Simulation summary

added carbon atom in amorphous Ta50C25N25, zero-point energy omitted, average of the model structures | RPBE on rescaled r2SCAN geometries (remark: not checked against measurements; a most stable site has a host atom moved to another place, and a lower one may have been missed; one hop may have a higher saddle; exchange with the host's own atoms wasn't searched, and may be easier; for H in metallic glasses such barriers are mostly above the measured ones; a learned potential made the glass) | activation energy of diffusion: 2.99 eV
added oxygen atom in amorphous Cu50Ta50, in one cell, at the highest saddle of the easiest endless path, with nearby atoms Ta 1.98, Cu 2.02, Ta 2.06, Ta 2.18, Ta 2.46 Å away, without zero-point energy | RPBE on rescaled r2SCAN geometries (remark: not checked against measurements; the glass itself settled at a site, which makes this unsure; a most stable site has a host atom moved to another place, and a lower one may have been missed; for H in metallic glasses such barriers are mostly above the measured ones; a learned potential made the glass) | activation energy of diffusion: 2.02 eV